| compound | symmetry | case | theory | remark | result |
|---|---|---|---|---|---|
| monoclinic gallium sesquioxide | - | N_O–H_i, O sublattice position coordinated by 3 Ga atoms, mean separation 1.87 Å, total spin magnetization 1 μB (charge state +1), 0 μB (charge state 0), metastable state of the 0 defect | HISS | one charge is never the lowest (negative U); such barriers missed their lab check, and real ones can be far lower | classical e⁻ capture barrier (CCD curve crossing, q_initial = +1) 0.15 eV; Marcus barrier height for electron trapping at the defect with charge +1 0.15 eV |
| baddeleyite-type hafnium(IV) oxide | - | C_O–Si_Hf, charge -1, spin 1/2, on the O site with 4 Hf at a mean 2.20 Å, about C1 symmetry, nucleus: O with 3 Hf at 2.06 to 2.11 Å, 2.56 Å from the atom with the most spin | r²SCAN on HSE06 geometries | this charge is never the stable one; in a test radical the isotropic part was over 25% off the all-electron value | isotropic hyperfine interaction with the oxygen-17 nucleus -37.0 MHz; uniaxial hyperfine constant b of the oxygen-17 nucleus (A∥ = a + 2b) -13.1 MHz |
| Cu2Al3 | P-3m1 | antisite disorder, long-range order parameter 0.75, where 1 is ordered and 0 random, atoms at rest, averaged over directions | LDA + Kubo-Greenwood on PBEsol geometries | not checked against measurements; a cell changed shape, which a film might not allow | residual (zero-temperature) resistivity 35.4 μΩ cm |
| rutile titanium(IV) oxide | #136 | Ru_Ti, charge 0, spin 1, about D2h symmetry, nucleus: O with 1 Ru at 1.95 Å and 2 Ti at 1.99 Å, 1.95 Å from the atom with the most spin, mean of 2 alike | HSE06 hybrid DFT | - | PAW-sphere p spin population of the atom 0.070 electrons |
| WS2 (tungsten(IV) sulfide) | #194 | 2H, tensile loading ∥ [10-10], uniaxial stress state | r²SCAN+rVV10 | - | minimum phonon frequency over q-points commensurate with a small supercell at a tensile strain of 22.5% (excluding acoustic modes at Γ, imaginary given as negative) 0.47 THz |
| O vacancy near the interface of SiO2 on a Si0.5Ge0.5(001) layer strained to the Si lattice | - | 0.9 Å into the Si0.5Ge0.5 from interface 1, total charge 0, reaction: Si-Si + H2O → Si-OH + H-Si | r2SCAN meta-GGA | one path at one site in one model; the bonds that change differ from those named; not checked against measurements | ΔE_TS vs. neutral site + H2O(g) 0.22 eV; final-state energy, E_FS, with the bare neutral site and H2O in the gas phase as the energy zero -1.30 eV |
| reaction Ni(NO)* → Ni* + NO* on Ni/Si-terminated NiSi(010) (axes b < a < c) | - | - | rev-vdW-DF2 | this method missed its lab check | barrier height from the adsorbed reactant to the transition state 0.49 eV |
| sapphire (aluminum(III) oxide) | - | Hf_Al–H_i, charge-state-specific ground-state geometry | DD-r²SCAN | not checked against measurements | acceptor ionization energy (-/0) 8.71 eV; pressure derivative of the (0/-1) level position above the valence-band maximum 15 meV/GPa; ∂(E_CBM − ε(0/-1))/∂P 35 meV/GPa |